With r²SCAN, we obtain for orthorhombic YLaO$_3$ (Ibca) a La a-axis RMS displacement at 298 K of 0.071 Å, a √⟨u_b²⟩ of La at 298 K of 0.070 Å, an rms displacement of La along c at 298 K of 0.073 Å, an Y a-axis RMS displacement at 298 K of 0.068 Å, a √⟨u_b²⟩ of Y at 298 K of 0.068 Å and an rms displacement of Y along c at 298 K of 0.065 Å.